DFT results

Compound & Symmetry & Case & Functional & Remark & Result \\
\hline
FeCo$_4$Ge & C2/m, no. 12 & (1 1 0) facet, thickness t = 12.6 Å & PBEsol & - & calculated VBM–CBM gap 0.00 eV \\
IrAlO4 & Cmmm & - & HSE06 & - & calculated VBM–CBM gap 0.00 eV \\
Mn$_2$FeGa & P4/mmm, no. 123 & neutral $\mathrm{Mn_{Ga}}$, 32 atoms/cell & r2SCAN & doubtful: it relaxed to a cell whose proportions differ from the given one's by over 8% & density of electronic states g(E) within roughly 0.4 eV on either side of the Fermi level 0.581 states/eV per atom; spin polarization near E$_F$ -49.56 %; total spin magnetic moment of the cell 79.1 μB; largest local spin magnetic moment μ$_{spin}$ 3.655 μB \\
cubic Laves phase YCo$_2$ & - & $\mathrm{Ca_{Y}}$, 1 of 8 replaced & r2SCAN & - & a 7.182 Å; avg. dopant–NN distance (16 neighbors) 3.025 Å; relative change in volume per atom 0.228 % \\